amorphous InGaZnO4 of low density (5.53 g/cm³), Zn atom (bonded to 4 O; 2.33 Å from the defect) at interstitial H (charge +1; as a hydroxyl; nearest metals Ga at 2.3 Å, Zn at 2.3 Å, Zn at 2.7 Å, Ga at 2.8 Å and In at 3.0 Å)
functional: LAK on r²SCAN geometries
remark: such values missed their lab check; a learned potential made the glass
nuclear quadrupole coupling constant C_Q of ⁶⁷Zn: 16.4 MHz

non-crystalline In–Ga–Zn oxide with [In]:[Ga]:[Zn] = 1:3:6, Zn atom (bonded to 4 O; 3.51 Å from the defect) at an O vacancy with one H 2.3 Å away (charge -1; as H on metal; the missing O was bonded to 1 Ga and 3 Zn; the metals nearest to the vacant site are Ga at 1.5 Å, Zn at 1.7 Å, Zn at 1.7 Å, Zn at 2.6 Å and In at 3.4 Å)
functional: r2SCAN
remark: such values missed their lab check; a learned potential made the glass; metals trap two of the electrons, and in HSE06 such forms are almost never as stable as charge +1
nuclear quadrupole coupling constant C_Q of ⁶⁷Zn: 23.1 MHz
ηQ: 0.23

amorphous indium zinc oxide with an atomic In:Zn ratio of 1:3, Zn atom (bonded to 5 O; 3.64 Å from the defect) at interstitial H (charge -1; as H on metal; nearest metals Zn at 1.6 Å, Zn at 1.7 Å, Zn at 2.7 Å, In at 2.9 Å and Zn at 3.2 Å)
functional: LAK on r²SCAN geometries
remark: such values missed their lab check; a learned potential made the glass; usually not the lowest form at this charge; includes a lasting rearrangement of the glass
nuclear quadrupole coupling constant C_Q of ⁶⁷Zn: 29.3 MHz

amorphous indium zinc oxide with an atomic In:Zn ratio of 1:2, Zn atom (bonded to 4 O; 3.77 Å from the defect) at an O vacancy with two H 4.1 and 4.2 Å away (charge 0; as two H on metals; the missing O was bonded to 4 In; the metals nearest to the vacant site are In at 2.3 Å, In at 2.6 Å, In at 2.6 Å, In at 2.8 Å and Zn at 3.0 Å)
functional: LAK on r²SCAN geometries
remark: such values missed their lab check; a learned potential made the glass
nuclear quadrupole coupling constant C_Q of ⁶⁷Zn: -12.6 MHz

amorphous Ga-Zn oxide (Ga:Zn = 1:5), Zn atom (bonded to 4 O; to 3 O without the defect; 2.53 Å from the defect) at interstitial H (charge -1; as a hydroxyl; nearest metals Zn at 2.4 Å, Zn at 2.5 Å, Zn at 2.5 Å, Zn at 2.6 Å and Ga at 2.8 Å)
functional: HSE06 on r²SCAN geometries
remark: such values missed their lab check; a learned potential made the glass; metals trap two of the electrons, and in HSE06 such forms are almost never as stable as charge +1; includes a lasting rearrangement of the glass
nuclear quadrupole coupling constant C_Q of ⁶⁷Zn: 25.6 MHz

amorphous In-Ga-Zn oxide (In:Ga:Zn = 5:1:6), Zn atom (bonded to 5 O; 2.78 Å from the defect) at an O vacancy holding one H (charge -1; as H on metal; the missing O was bonded to 1 In and 2 Zn; nearest metals Zn at 1.9 Å, Zn at 2.0 Å, In at 2.4 Å, In at 2.7 Å and Zn at 2.8 Å)
functional: r2SCAN
remark: such values missed their lab check; a learned potential made the glass; metals trap two of the electrons, and in HSE06 such forms are almost never as stable as charge +1
nuclear quadrupole coupling constant C_Q of ⁶⁷Zn: -22.9 MHz
ηQ: 0.68

amorphous indium zinc oxide with an atomic In:Zn ratio of 2:1, Zn atom (bonded to 4 O; 3.20 Å from the defect) at interstitial H (charge +1; as a hydroxyl; nearest metals Zn at 2.5 Å, In at 2.6 Å, In at 2.7 Å, In at 3.1 Å and Zn at 3.1 Å)
functional: HSE06 on r²SCAN geometries
remark: such values missed their lab check; a learned potential made the glass; includes a lasting rearrangement of the glass
nuclear quadrupole coupling constant C_Q of ⁶⁷Zn: -23.5 MHz

amorphous In-Ga-Zn oxide (In:Ga:Zn = 4:1:1), Zn atom (neighbours O at 1.87, 2.00, 2.04 and 2.15 Å; nearest metal In at 3.11 Å; 2.43 Å from the defect) at interstitial H (charge +1; as a hydroxyl; nearest metals Zn at 2.4 Å, Zn at 2.5 Å, In at 2.6 Å, Ga at 2.6 Å and Ga at 2.8 Å)
functional: LAK on r²SCAN geometries
remark: such values missed their lab check; a learned potential made the glass
nuclear quadrupole coupling constant C_Q of ⁶⁷Zn: -28.8 MHz
ηQ: 0.36

non-crystalline In–Ga–Zn oxide with [In]:[Ga]:[Zn] = 1:1:2, Zn atom (bonded to 4 O; to 3 O without the defect; 2.48 Å from the defect) at interstitial H (charge -1; as a hydroxyl; nearest metals Zn at 2.4 Å, Zn at 2.5 Å, Zn at 2.5 Å, Ga at 2.5 Å and Zn at 2.9 Å)
functional: LAK on r²SCAN geometries
remark: such values missed their lab check; a learned potential made the glass; it may ionize in a larger cell; metals trap two of the electrons, and in HSE06 such forms are almost never as stable as charge +1
nuclear quadrupole coupling constant C_Q of ⁶⁷Zn: 24.4 MHz

amorphous indium zinc oxide with an atomic In:Zn ratio of 1:5, Zn atom (bonded to 4 O; 1.93 Å from the defect) at an O vacancy (charge +2; the missing O was bonded to 1 In and 3 Zn; nearest metals Zn at 1.7 Å, Zn at 1.9 Å, Zn at 2.5 Å, In at 2.7 Å and Zn at 3.3 Å)
functional: HSE06 on r²SCAN geometries
remark: such values missed their lab check; a learned potential made the glass; includes a lasting rearrangement of the glass
nuclear quadrupole coupling constant C_Q of ⁶⁷Zn: 18.4 MHz

amorphous In-Ga-Zn oxide (In:Ga:Zn = 4:2:3), Zn atom (bonded to 4 O; 3.87 Å from the defect) at an O vacancy holding one H (charge -1; as H on metal; the missing O was bonded to 2 In and 2 Zn; nearest metals In at 1.7 Å, In at 2.1 Å, Zn at 2.3 Å, Zn at 2.3 Å and In at 3.2 Å)
functional: HSE06 on r²SCAN geometries
remark: such values missed their lab check; a learned potential made the glass; metals trap two of the electrons, and in HSE06 such forms are almost never as stable as charge +1
nuclear quadrupole coupling constant C_Q of ⁶⁷Zn: 23.5 MHz

non-crystalline In–Ga–Zn oxide with [In]:[Ga]:[Zn] = 5:1:3, Zn atom (with a share of the trapped electrons; neighbours O at 2.01, 2.03 and 2.04 Å; nearest metal Zn at 2.66 Å; 1.55 Å from the defect) at an O vacancy (charge 0; the missing O was bonded to 2 In and 2 Zn; nearest metals Zn at 1.6 Å, Zn at 1.7 Å, In at 2.0 Å, In at 2.3 Å and Ga at 3.3 Å)
functional: HSE06 on r²SCAN geometries
remark: such values missed their lab check; a learned potential made the glass; the structure isn't a minimum in HSE06; the sign means little, as η is near 1
nuclear quadrupole coupling constant C_Q of ⁶⁷Zn: -11.4 MHz
ηQ: 0.82

amorphous In-Ga-Zn oxide (In:Ga:Zn = 2:3:1), Zn atom (bonded to 4 O at 1.96 to 2.03 Å), defect-free, quenched sample 3
functional: r²SCAN with semicore states
remark: such values missed their lab check; a learned potential made the glass; the sign means little, as η is near 1
nuclear quadrupole coupling constant C_Q of ⁶⁷Zn: -13.2 MHz

non-crystalline In–Ga–Zn oxide with [In]:[Ga]:[Zn] = 1:4:1, Zn atom (bonded to 4 O; 3.59 Å from the defect) at an O vacancy (charge +2; the missing O was bonded to 1 In and 3 Ga; nearest metals Ga at 2.1 Å, Ga at 2.2 Å, Ga at 2.3 Å, In at 2.5 Å and Ga at 3.1 Å)
functional: LAK on r²SCAN geometries
remark: such values missed their lab check; a learned potential made the glass; includes a lasting rearrangement of the glass; the sign means little, as η is near 1
nuclear quadrupole coupling constant C_Q of ⁶⁷Zn: 14.8 MHz

amorphous gallium zinc oxide with an atomic Ga:Zn ratio of 1:2, Zn atom (bonded to 4 O; 3.39 Å from the defect) at interstitial H (charge -1; as H on metal; nearest metals Zn at 1.7 Å, Ga at 1.7 Å, Zn at 2.7 Å, Zn at 3.0 Å and Zn at 3.1 Å)
functional: r2SCAN
remark: such values missed their lab check; a learned potential made the glass; usually not the lowest form at this charge
nuclear quadrupole coupling constant C_Q of ⁶⁷Zn: 23.4 MHz
ηQ: 0.61

amorphous gallium zinc oxide with an atomic Ga:Zn ratio of 1:1, Zn atom (bonded to 4 O at 1.96 to 2.03 Å), defect-free, melt-quenched sample 3
functional: r²SCAN with semicore states
remark: such values missed their lab check; a learned potential made the glass
nuclear quadrupole coupling constant C_Q of ⁶⁷Zn: -14.6 MHz